C12H14CdN4O6 (P-1, triclinic) by r2SCAN+rVV10 -> field gradient Vzz (Cd) 5.02 ×10²¹ V/m², field gradient's asymmetry (Cd) 0.85
BaNiSn2 (R-3m, rhombohedral) by r2SCAN -> mean interband ε2 from 800 to 2500 nm 17
TiNbCP (P63mc, hexagonal) by r2SCAN -> elastic constant (C11) 368 GPa, elastic constant (C12) 116 GPa, elastic constant (C13) 143 GPa, elastic constant (C33) 408 GPa, elastic constant (C44) 199 GPa
HfRu4Zn2Ge (P4/mmm, tetragonal) by r2SCAN -> site moments (Hf) -0.04 μB, site moments (Ru) 0.28 μB
La4CoNi3 (Pmm2, orthorhombic) by r2SCAN -> mean Bader basin volume (La) 24.1 Å³, mean Bader basin volume (Co) 21.2 Å³, mean Bader basin volume (Ni) 21.2 Å³
BaAu2InSe4 (I222, orthorhombic) by r2SCAN+rVV10 -> nearest neighbours (Au–Se) 2.50 Å, nearest neighbours (In–Se) 2.59 Å, nearest neighbours (Ba–Se) 3.32 Å
MgHf5Rh6 (Immm, orthorhombic) by r2SCAN -> states at the Fermi level per eV per atom of its element (Hf 5d) 0.57, states at the Fermi level per eV per atom of its element (Rh 4d) 0.48
Tl5Cu14Se10 (C2/m, monoclinic) by r2SCAN -> absorption of a small sphere in water (400 to 700 nm) 10 μm²/μm³, absorption of a small sphere in water (700 to 1350 nm) 2.7 μm²/μm³